DFT results

compound  space group  method  result  measured
α-P4S7  -  HSE06  theoretical direct gap Eg^dir 3.46 eV  -
Mg2ZnO3  Cmc21  HSE06  theoretical direct gap Eg^dir 4.30 eV  -
ZnIn2GeO6  No. 146  r2SCAN  theoretical direct gap Eg^dir 2.26 eV  -
Rb2Pb2Se3  No. 14  HSE06  theoretical direct gap Eg^dir 1.99 eV  -
MgZn2(AsO4)2  No. 14  r2SCAN  theoretical direct gap Eg^dir 3.70 eV  -
Sr3CaSi2O8  No. 15  HSE06  theoretical direct gap Eg^dir 6.36 eV  -
Li2ZrS3  No. 12  HSE06  theoretical direct gap Eg^dir 2.31 eV  -
NaInTe2  No. 140  HSE06  theoretical direct gap Eg^dir 1.53 eV  -
BiSb3S6  No. 160  HSE06  theoretical direct gap Eg^dir 0.87 eV; bandgap calculated with spin–orbit coupling (SOC) 0.64 eV  -
Cs4MgCl6  No. 167  HSE06  theoretical direct gap Eg^dir 6.06 eV  -
orthorhombic Al2Mo3O12  -  HSE06  theoretical direct gap Eg^dir 5.34 eV  -
CaO3  No. 41  HSE06  theoretical direct gap Eg^dir 4.68 eV  -
La2ZnPtO6  No. 14  HSE06  theoretical direct gap Eg^dir 3.35 eV  -
In2Sn2O7  No. 227  HSE06  theoretical direct gap Eg^dir 2.04 eV; bandgap calculated with spin–orbit coupling (SOC) 2.02 eV; calculated density 7.23 g/cc; decomposition energy ΔEd (compound minus competing phases) 113 meV per atom  -
InGa3Sb4  P-43m  HSE06+D3  theoretical direct gap Eg^dir 0.72 eV; bandgap calculated with spin–orbit coupling (SOC) 0.46 eV; calculated density 5.81 g/cc; decomposition energy ΔEd (compound minus competing phases) 16 meV per atom  Ga0.75In0.25Sb (alloy, F-43m): band gap 0.5 eV (polycrystal, 300 K, electrical and optical)
ZnBeO2  I-42d  HSE06  theoretical direct gap Eg^dir 4.62 eV  -
SbI3Cl8  No. 2  HSE06  theoretical direct gap Eg^dir 2.21 eV; bandgap calculated with spin–orbit coupling (SOC) 2.13 eV  -
CuTaF6  No. 148  HSE06  theoretical direct gap Eg^dir 2.78 eV; bandgap calculated with spin–orbit coupling (SOC) 2.63 eV  -
InAl3Sb4  P-43m  HSE06  theoretical direct gap Eg^dir 1.50 eV; bandgap calculated with spin–orbit coupling (SOC) 1.27 eV  -
CaPdTeO6  P-31c  r²SCANh  theoretical direct gap Eg^dir 3.25 eV; calculated density 5.33 g/cc; decomposition energy ΔEd (compound minus competing phases) -56 meV per atom  -
NpH3CPO5  No. 2  HSE06  theoretical direct gap Eg^dir 3.68 eV  -
monoclinic HfF4  -  r2SCAN  theoretical direct gap Eg^dir 6.21 eV  -
K3AgF6  No. 14  HSE06  theoretical direct gap Eg^dir 4.00 eV  -
ScB3O6  No. 5  r2SCAN  theoretical direct gap Eg^dir 5.08 eV  -
GaGeSe  No. 166  r²SCANh  theoretical direct gap Eg^dir 1.24 eV; calculated density 4.95 g/cc; decomposition energy ΔEd (compound minus competing phases) 7 meV per atom  -
MgMnTe2  P-4m2  HSE06  theoretical direct gap Eg^dir 3.23 eV; bandgap calculated with spin–orbit coupling (SOC) 3.05 eV  -
AgHg2AlSe4  No. 82  HSE06  theoretical direct gap Eg^dir 0.92 eV  -
Cu2Ga2Te3S  C2  HSE06  theoretical direct gap Eg^dir 1.45 eV; bandgap calculated with spin–orbit coupling (SOC) 1.30 eV; calculated density 5.61 g/cc; decomposition energy ΔEd (compound minus competing phases) 29 meV per atom  -
LaScTeO6  P-31c  HSE06  theoretical direct gap Eg^dir 5.45 eV  -
calcite-type InBO3  No. 167  HSE06  theoretical direct gap Eg^dir 5.21 eV; calculated density 5.50 g/cc; decomposition energy ΔEd (compound minus competing phases) -81 meV per atom  -
Cd3ZnS4  P-43m  HSE06  theoretical direct gap Eg^dir 2.33 eV; bandgap calculated with spin–orbit coupling (SOC) 2.31 eV  -
Mg2GeSiN4  No. 31  HSE06  theoretical direct gap Eg^dir 4.00 eV; bandgap calculated with spin–orbit coupling (SOC) 4.00 eV  -